Calculated properties

## methylated a-SiO2 slab modeling SiOCH, bearing 2.8 Si-CH3 groups and 1.4 OH groups per nm², Si3H8 adsorbed, slab cell with a surface area of 1.45 nm²
transition-state theory on HSE06-D3(BJ)//r²SCAN+rVV10 results
remark: not checked against measurements; one patch of a glass that a learned potential made; the slab may have a lower form
log10 of the molecular desorption rate constant in s⁻¹ at 150 °C: 10.0
log10 of the molecular desorption rate constant in s⁻¹ at 250 °C: 11.3
log10 of the molecular desorption rate constant in s⁻¹ at 350 °C: 12.1
log10 of the molecular desorption rate constant in s⁻¹ at 450 °C: 12.7

## amorphous Si3N4 with 4.3 NH2 and 4.3 NH per nm², tricarbonyl(trimethylenemethane)ruthenium adsorbed on a full inhibitor layer of butyltrihydroxysilane (bound by Si(nBu)(OH)3 + NH2* → SiC4H11O3* + NH3; 3.4 per nm²), 1.16 nm² cell
transition-state theory on r²SCAN+rVV10 results
remark: not checked against measurements; one patch of a glass that a learned potential made; the slab has a lower form; with estimated vibrations
log10 of the molecular desorption rate constant in s⁻¹ at 150 °C: 12.4